{"formula": "the reaction SiH3Cl* → SiH3* + Cl* on Si-terminated NiSi2(111) precovered with 15.6 Ni per nm²", "case": "1.15 nm² cell", "xc": "rev-vdW-DF2", "Si-Cl bond length in the transition state (breaking bond) [Å]": 2.84, "magnitude of the imaginary vibrational wavenumber at the saddle point, slab kept rigid [cm^-1]": 182, "net Bader charge of the adsorbate at the transition state [e]": -0.23, "zero-point vibrational energy correction to the forward reaction barrier [eV]": -0.02}